First-principles data

c-BN, Cr_B, charge +1, spin 1, about Td symmetry, nucleus: B with 4 N at 1.56 to 1.57 Å, 3.62 Å from the atom with the most spin, mean of 6 alike / HSE (remark: in a test radical the isotropic part was over 25% off the all-electron value) / ¹¹B Fermi contact term A_iso: 0.18 MHz / axial part b of the boron-11 hyperfine tensor (where A∥ = a + 2b): 0.58 MHz